Crystal	Space group	System	Theory	Remark	Result
decomposition of adsorbed CH₃CH to adsorbed CH₂CH and adsorbed H on the nitrogen-terminated (101̄1) face of ε-TaN	-	-	rev-vdW-DF2	this method missed its lab check; the barrier may be too low, as DFT didn't follow the whole path	activation energy from the adsorbed reactant 0.58 eV
clean Ru(0001) single-crystal surface	-	ordered monolayer of the alkyne C20H38 (R-C≡CH → RCC* + ½ H2, R = octadecyl), areal density 5.29 nm⁻², 1-molecule supercell	BEEF-vdW on rev-vdW-DF2 geometries	this kind of calculation missed its lab check; such changes were mostly too negative	ΔΦ -1.35 eV
C	#227	Va(C)–Va(C) pair, charge +1, spin 1/2, about Cs symmetry, nucleus: C with 4 C at 1.54 to 1.56 Å, 2.43 Å from the atom with the most spin, mean of 2 alike, the higher in isotropic coupling's size of 2 such	DD-PBE0 on HSE06 geometries	may be spin-contaminated	isotropic HFCC for ¹³C 19.4 MHz; ¹³C anisotropic hyperfine parameter b (A∥ = a + 2b) 2.80 MHz; spin density integrated over the atom's Voronoi cell 0.022 electrons
m-HfO₂	-	Cuᵢ, total magnetic moment 1 μB for q = +2 and 0 μB for q = +1	HISS	one vibration describes it poorly; the host also self-traps holes; such values missed their lab check	FWHM at 0 K of the luminescence from hole capture by a centre of charge +1 0.39 eV
free-standing (110) slab of monoclinic (P21/c) Hf₀.₅Zr₀.₅O₂ with 4 cation layers	-	alternately stacked hafnium and zirconium planes, uncoated	one-shot HSE06 on r²SCAN+rVV10 orbitals and geometries	not checked against measurements	γ_surf (mean of both faces) 1.38 J/m^2; relative energy ΔE referenced to monoclinic P21/c bulk 820.2 meV per cation; energy of the parent bulk crystal relative to the bulk monoclinic (P21/c) phase 0.1 meV per cation
amorphous Ga-Zn-O with Ga:Zn = 1:2	-	Zn atom (with a share of the trapped electrons; neighbours O at 1.98, 2.00 and 2.07 Å; nearest metal Ga at 2.35 Å; 5.37 Å from the defect) at an O vacancy holding one H (charge -1; as H on metal; the missing O was bonded to 2 Ga and 1 Zn; nearest metals Zn at 1.6 Å, Ga at 1.8 Å, Zn at 3.0 Å, Ga at 3.2 Å and Zn at 3.3 Å)	LAK on r²SCAN geometries	such values missed their lab check; a learned potential made the glass; metals trap two of the electrons, and in HSE06 such forms are almost never as stable as charge +1; the sign means little, as η is near 1	⁶⁷Zn quadrupole coupling C_Q (eQV_zz/h) -19.7 MHz; quadrupolar asymmetry parameter η_Q 0.96
β-Si3N4	P63/m	Ta on Si's site, net spin 1 μB at charge -2 and 0 μB at charge -3	HSE	one vibration describes it poorly; such values missed their lab check	HR factor, q = -2, starting at the q = -3 geometry 32; effective phonon frequency ħΩ for charge state -2 in the -2/-3 configuration coordinate diagram 47 meV; HR factor, q = -3, starting at the q = -2 geometry 30; effective phonon frequency ħΩ for charge state -3 in the -2/-3 configuration coordinate diagram 40 meV; FWHM at 0 K of the luminescence from hole capture by a centre of charge -3 0.43 eV
hydroxylated m-ZrO₂(1̄11) slab with 4.5 bridge-bonded OH per nm² of surface	-	C atom (in C4H9S; bonded to 2 H and 2 C; one of 2 alike) of reacted BuSH (split into C4H9S (on Zr) and H (on O)), surface coverage 0.75 nm⁻²	HSE06 ΔSCF on r²SCAN+rVV10 geometries	its lab check passed, but had no case like this; other products may be lower	BE(C 1s) relative to E_vac of the surface prior to adsorption (single-line experimental calibration) 289.17 eV
the reaction NbI5* + SiI3* → NbI4* + SiI4* on Si-terminated NbSi2(10-12)	-	-	optB88-vdW//rev-vdW-DF2	this method puts whole depositions too far uphill; the surface itself rearranges	surface reaction energy ΔE, each adsorbate in its own cell 0.21 eV
the aqueous cleavage of the Si-Sn bond of SiF3-SnH3 (a cluster model of SiGeSn) by OH⁻	-	3 further explicit waters, etchant at 1 mol/L, associative path	ωB97M-V/C-PCM//B3LYP-D4	this method missed its lab check; in ωB97M-V/SMD it lies below a neighboring minimum, so is no barrier from that side	ΔG(TS4) vs. separated reactants (H transfer, 25 °C) -85.9 kJ/mol
O vacancy near the interface of amorphous Al₂O₃ on bixbyite In₂O₃(001)	-	within a-Al₂O₃, 1.9 Å beyond interface 1, first shell of 3 Al	TASK	one site in one model; shallow levels aren't counted; includes a wider rearrangement of the stack; a lower structure may be missing	thermodynamically stable charge state for all Fermi levels in the gap of bixbyite In₂O₃ 2 e
clean GaN(10-10)	-	band of the bend of OH bonded to Ga (one mode per cell) at the reacting site after the step H2O(g) → OH* + H* (at two bonded surface atoms (bare Ga and bare N)), 1.3 nm² cell	rev-vdW-DF2	not checked against measurements; the product may have lower forms	IR intensity per cell with the field normal to the surface 49 km/mol